* a-SiO2 with 4.1 surface OH sites per nm², band of the O-H stretch of hydrogen-bonded OH bonded to Si (one mode per cell) at the reacting site after the step O-H* + HfCl4 → O-HfCl3* + HCl, in-plane cell area of 1.5 nm²: rev-vdW-DF2 (remark: one small patch, and a learned potential made the glass; the product may have lower forms) mean bond length ⟨r⟩ of the stretching bonds 0.988 Å
* Si(100)-(2×1), with one H on each dimer atom, band of the C-H stretch of CH3 bonded to N (one mode per cell) at the reacting site after the step Si-H* + Hf(NEtMe)4 → Si-NEtMe* + HfH(NEtMe)3, 1.2 nm² cell: PBEsol (remark: the product may have lower forms) mean bond length ⟨r⟩ of the stretching bonds 1.106 Å